Calculations on an In-on-Zn antisite in AgZnInTe3 (Cm) (under the most favorable growth conditions for the defect) with r2SCAN+rVV10 with HSE06 band edges yield a formation energy with the Fermi level at midgap of 0.30 eV.
With r2SCAN+rVV10, we obtain for a (011)-oriented surface of Sb2S6O21 (P-1) (top layer 2 O, then O, from the bulk band edges) an IP of 8.81 eV.